Calculated properties

When Bi incorporated on the Si sublattice (Bi(Si)) in zircon-type HfSiO4 is calculated with r2SCAN, the nearest-neighbour Bi–O distance, charge state -5 is 2.40 angstrom and the Δr(Bi) from the lattice site, q = -5 is 1.04 angstrom.